Simulation summary

compound; symmetry; functional; incompressibility [GPa]
NiAl2; Fm-3m; r2SCAN; 123
TaNbO4; Pc; r2SCAN; 242
Sc16MgIrGa6Al8; Fm-3m; PBEsol; 84
Rb2SnO2S; Cmcm; r2SCAN+rVV10; 38
Li3AlF6 (lithium aluminum hexafluoride); C2/m; r2SCAN; 49
MnPdAs; Pnma; r2SCAN; 116
ZrTi3C2; P-3m1; r2SCAN; 133
Y2Mn4GaGe3; Amm2; r2SCAN; 85
Ta12O11; P4/mmm; r2SCAN; 265
Ni2BeSi2; P-3m1; r2SCAN; 187
Cr2Au2C; P-3m1; r2SCAN; 143
Sc2I2Br; C2/m; r2SCAN+D4; 16
SrFeCuAs2; P3m1; r2SCAN; 66
thortveitite-type indium pyrosilicate; -; r2SCAN; 171
Y2Cu2O5; I4_1/amd; r2SCAN; 146
Sr8Ni4O15; C2/m; r2SCAN; 122